DFT results

Rb₄Mg₂S₅ [P1]; r2SCAN+rVV10; volume 30.2 Å³ per atom
Sr₅V₃O₁₃ [P3̄], no spin; r2SCAN+U; density 4.15 g/cm³
Mg₂CoGa₂(105) surface [I4/mmm]; DFT (r2SCAN); surface energy 0.83 J/m²
Pr2Ti2O5S2 [I4/mmm]; a search for hops corrected in HSE06 (with a learned potential, which alone relaxed some or all structures); migration barrier for interstitial H in all three directions, by HSE06 1.1 eV